{"compound": "niobium gallium carbide MAX phase", "system": "substitutional Au impurity at the Nb site, Au doping level: 6.25%", "method": "DFT (PBEsol)", "density of states within about 0.4 eV of the Fermi level [states/eV per atom]": 0.411}
{"compound": "Mo3TaS6Se2", "space_group": "P-6m2, hexagonal", "method": "MS-B86bl", "density of states within about 0.4 eV of the Fermi level [states/eV per atom]": 0.199}
{"compound": "TiVSi", "space_group": "P4/nmm", "method": "MS1", "density of states within about 0.4 eV of the Fermi level [states/eV per atom]": 0.543}
{"compound": "MgHfPt14", "space_group": "P4/mmm", "method": "r2SCAN+D3(BJ)-ATM", "density of states within about 0.4 eV of the Fermi level [states/eV per atom]": 1.015}
{"compound": "Sr2MgAu3Ga4 intermetallic", "space_group": "P-4m2, tetragonal", "method": "DFT (PBEsol)", "density of states within about 0.4 eV of the Fermi level [states/eV per atom]": 0.486}
{"compound": "yttrium zirconium arsenide (YZrAs)", "space_group": "P4/nmm, tetragonal", "method": "r2SCAN+rVV10", "density of states within about 0.4 eV of the Fermi level [states/eV per atom]": 0.722}
{"compound": "calcium iridium germanide (CaIr2Ge2)", "space_group": "I4/mmm, tetragonal", "method": "DFT (PBEsol)", "density of states within about 0.4 eV of the Fermi level [states/eV per atom]": 0.306}
{"compound": "AuCu4Ag2In2 intermetallic", "space_group": "C2/m, monoclinic", "method": "DFT (PBEsol)", "density of states within about 0.4 eV of the Fermi level [states/eV per atom]": 0.268, "highest zone-centre vibration of the computed cell [cm⁻¹]": 186.7}
{"compound": "Pt5S3Se5Te2", "space_group": "P3m1, trigonal", "method": "rVV10", "density of states within about 0.4 eV of the Fermi level [states/eV per atom]": 0.306, "shear modulus (Hill average) [GPa]": 25.49, "Young's modulus (Hill average) [GPa]": 65.37, "elastic constant C11 [GPa]": 149.9, "elastic constant C12 [GPa]": 51.08, "elastic constant C13 [GPa]": 32.25}
{"compound": "scandium titanium nitride (Sc5Ti3N8)", "space_group": "R-3m, rhombohedral", "system": "substitutional In impurity at the Sc site (site 3 of 3), 1 in every 10 substituted", "method": "r2SCAN meta-GGA", "density of states within about 0.4 eV of the Fermi level [states/eV per atom]": 0.273}
{"compound": "Sc5Ni2Sn intermetallic", "space_group": "Fmmm, orthorhombic", "system": "substitutional Co impurity at the Ni site, 1 in every 8 substituted", "method": "HISS", "remark": "doubtful: it relaxed to a cell whose proportions differ from the given one's by over 8%", "density of states within about 0.4 eV of the Fermi level [states/eV per atom]": 0.591}
{"compound": "VW2MoSi8", "space_group": "P4/mmm", "system": "Ge substituting for Si (next to 5 Si, 4 V and 1 W), 1 in 32", "method": "r2SCAN+D3(BJ)", "density of states within about 0.4 eV of the Fermi level [states/eV per atom]": 0.213}